With LDA, we obtain for Rb2AcYTe2S2 (P2/m) (remark: doubtful: it includes the strain energy of another functional's geometry) an excess enthalpy over a mechanical mixture of P2/m Rb2AcYTe4 and P2/m Rb2AcYS4 of 40.69 meV/atom.
With HSE06, we obtain for Rb2AcYTeS3 (Pm, No. 6) (remark: doubtful: it includes the strain energy of another functional's geometry) an excess enthalpy over a mechanical mixture of P2/m Rb2AcYTe4 and P2/m Rb2AcYS4 of 18.53 meV/atom.